DFT results

Within DD-PBE0 on HSE06 geometries, a Pd atom occupying a Mg lattice site (Pd_Mg) in MgO (charge 0, spin 1, about Oh symmetry, nucleus: Pd with 6 O at 2.20 Å, part of the defect and with the most spin) (remark: transition-metal guests' couplings missed their lab check; the orbital term is left out, and may be large) is found to have a Pd-105 anisotropic hf coupling b (A_parallel = a_iso + 2b) of 0.00 MHz.